DFT results

| crystal | system | functional | remark | result |
|---|---|---|---|---|
| polar orthorhombic (Pca21) HfO2 with La on 6.25% of the cation sites and compensating vacancies on 1.56% of the O sites | -1% biaxially strained (001) film, disorder represented by a single Hf30La2O63 SQS, concerted polarization flip, polar and spacer layers exchanging roles | r²SCAN+rVV10 | - | volume per cation at the transition state 33.33 Å3; calculated E_gap (at the transition state) 4.20 eV |
| (Sr, Ge)-codoped w-GaN with Sr on 4.17% and Ge on 4.17% of cation sites | zero pressure, single Ga44Sr2Ge2N48 SQS realization, uniform (no nucleation or domain walls) switching through the layered hexagonal structure | r²SCAN+rVV10 | - | volume per cation at the transition state 22.76 Å3; c/a ratio at the transition state 1.409; calculated E_gap (at the transition state) 1.64 eV |
| polar orthorhombic (Pca21) Hf0.25Zr0.75O2 with Sc on 6.25% of the cation sites and compensating vacancies on 1.56% of the O sites | zero stress, one Zr23Hf7Sc2O63 SQS supercell, coherent switching, oxygen moving across the cation planes, Pbcm pathway | r²SCAN+rVV10 | - | volume per cation at the transition state 33.02 Å3; calculated E_gap (at the transition state) 3.82 eV |
| N/Cl anion-codoped Pca21 ZrO2, N on 3.12% and Cl on 3.12% of the anion sublattice | stress-free Zr32O60N2Cl2 supercell, lowest-barrier unconstrained polarization reversal pathway found in 32 f.u. | r²SCAN+rVV10 | - | volume per cation at the transition state 34.29 Å3; calculated E_gap (at the transition state) 3.88 eV |
| polar orthorhombic (Pca21) Hf0.25Zr0.75O2 with La on 12.5% of the cation sites and compensating vacancies on 3.12% of the O sites | 0 GPa, Zr21Hf7La4O62 quasirandom supercell, single configuration | r²SCAN+rVV10 | the polar phase is strongly distorted | volume/cation 35.02 Å3; mean displacement of the anions along the polar axis from the cubic fluorite positions 0.179 Å |
| non-polar Pbcn phase of HfO2 with 6.25% of the cations replaced by Si and 6.25% by Sn | 0 GPa, Hf28Si2Sn2O64 quasirandom supercell, single configuration | r²SCAN+rVV10 | - | volume/cation 35.20 Å3 |
| (Ca, Ti)-codoped w-Al0.67Sc0.33N with Ca on 4.17% and Ti on 4.17% of cation sites | zero external stress, single Al28Sc16Ti2Ca2N48 SQS cell, lowest-lying free (unconstrained) switching path found, 48-f.u. cell | r²SCAN+rVV10 | - | volume per cation at the transition state 22.46 Å3; c/a ratio at the transition state 1.242; calculated E_gap (at the transition state) 1.39 eV |
| planar-constrained hexagonal h-ZnO with 4.17% of the cations replaced by Na and 4.17% by Al | 0 GPa, Zn44Na2Al2O48 quasirandom supercell, single configuration | r²SCAN+rVV10 | - | volume/cation 22.37 Å3; c/a axial ratio 1.294 |